r2SCAN+rVV10 gives the reaction Si-O + HBr → Si-Br + H-O of one molecule with one Si-O bond in organosilicate glass (SiCOH) with CH2 as a quarter of its bridges (modelled as Si32C16O48H32) (at one 1.62 Å bond picked as typical, with the attacked Si bonded to 4 O, and the leaving O to 2 Si at an angle of 144° to the bond, in the product) (remark: the glass is a bond-switching model; the attacked bond doesn't fully break) a separation between the Si under attack and the departing O of 2.03 Å, a distance between the attacked Si and the Br of the molecule of 2.30 Å, a Br(molecule)–H(transferred) distance of 3.66 Å and an O(leaving)–H(transferred) distance of 0.99 Å.
harmonic transition-state theory on r2SCAN+rVV10//rev-vdW-DF2 predicts that the reaction NiCp(NO)* → Ni(Cp)* + NO* on Ni-terminated δ-Ni2Si(100) (axes b < a < c) (remark: the same calculation in rev-vdW-DF2 missed its lab check on barriers) has a decadic logarithm of the forward rate coefficient in s⁻¹ at 200 °C of 7.0, a decadic logarithm of the forward rate coefficient in s⁻¹ at 300 °C of 8.2, a decadic logarithm of the forward rate coefficient in s⁻¹ at 400 °C of 9.1, a log10 of the site-normalized backward rate constant in s⁻¹ at unit coverages, 300 °C of 7.1 and a log10 γ at 300 °C, γ = reaction probability per gas-surface collision of 0.0.
PBEsol on r2SCAN+rVV10 geometries predicts that a free-standing (110) film of 4 cation layers cut from rutile (P42/mnm) GeO2 (2×1 cell, with 2 H2O taken up on each face per 36 Å² cell) (remark: not checked against measurements; sensitive to the arrangement of H) has an abs(E$_{vac}$(top face) − E$_{vac}$(bottom face)) of 0.00 eV.
PBE0-D3(BJ) predicts that the gas-phase reaction TiCl3(OtBu) → TiCl3 + OtBu has an interatomic distance from titanium to the oxygen atom of the leaving ligand in the reactant of 1.710 Å, a sum of Wiberg-Mayer bond orders to the leaving ligand of 1.26, a relaxed stretching force constant of the bond being broken of 522 N/m, a total Bader charge of the departing ligand in the reactant complex of -0.42 e and an unrelaxed electronic dissociation energy of 436 kJ/mol.
RPBE gives pseudomorphic W on Pt(100) (remark: the same calculation in r2SCAN+rVV10 missed its lab check on wetting) a formation energy per atom of monolayer 1 relative to the unstrained bulk metal (negative = wetting) of 0.77 eV, a differential formation energy per atom of monolayer 2 (reference: unstrained bulk metal) of -0.01 eV, a differential formation energy per atom of monolayer 3 (reference: unstrained bulk metal) of 0.51 eV, an energy per unit area to cover the bare substrate with one monolayer taken from the bulk metal of 1.54 J m-2, an adsorption energy per atom of the first monolayer, free-atom reference (positive = exothermic) of 6.89 eV and an energy per atom to bury the first monolayer beneath the top substrate layer of -1.82 eV.
r2SCAN+rVV10//rev-vdW-DF2 predicts that the CH$_{3}$O adlayer on the Si-terminated Mo$_{3}$Si(110) surface (supercell area of 1.35 nm²) (remark: not checked against measurements; the surface itself rearranges) has an integral formation energy per adsorbate at 11.8 nm⁻² coverage, vs. CH$_{4}$(g), H$_{2}$O(g) and H$_{2}$(g) of 0.81 eV.
DFT-r2SCAN gives F in an interstitial position (F$_{\mathrm{i}}$) in monoclinic ZrO$_{2}$ (P2$_{1}$/c, no. 14) (spin-polarized, total moment 2 μB at charge state +1 and 1 μB at charge state 0, not the lowest-energy structure but a metastable one at charge state 0) (remark: the same atoms are lower as another defect; from an extrapolated curve; such barriers missed their lab check, and real ones can be far lower) a non-radiative electron-capture barrier by Marcus theory, starting from charge state +1 of 2.08 eV.
transition-state theory on rev-vdW-DF2//r2SCAN+rVV10 gives MoOF4 adsorbed on amorphous TiO2 with 4.1 OH per nm² (1.46 nm² cell, gas at 10 Pa) (remark: not checked against measurements; one patch of a glass that a learned potential made) a common logarithm of the fraction of sites occupied by the intact molecule at equilibrium at 250 °C, disregarding reactions of -4.2.